compound & symmetry & case & functional & remark & direction-averaged in-plane stress σ$_{ip}$ (positive for tension) [GPa] \\
\hline
fluorite-type NiSi$_2$ & - & (110) plane strained biaxially by -2.4% & LDA & doubtful & -6.247 \\
In$_2$Ga$_3$AlSb$_6$ & Pmm2, #25 & under biaxial strain of +2.4% in the (100) plane, other dimensions fixed & PBEsol & - & 2.444 \\